Task: estimate the WC result for Li2FeO2 (P-3m1).
Answer: magnetic moment 0.80 μB per atom

Task: estimate the LDA+SOC result for LaNi2Ge2 (I4/mmm).
Answer: density of states within about 0.4 eV of the Fermi energy 0.775 states/eV per atom